Calculations on NbSe2Cl2 in P-1 with derived from perturbation theory for the dielectric response (r2SCAN) yield an in-plane birefringence of 0.053. With hybrid DFT (HSE06), we obtain for CsRbAu2H4 in R-3m a theoretical direct band gap of 4.27 eV.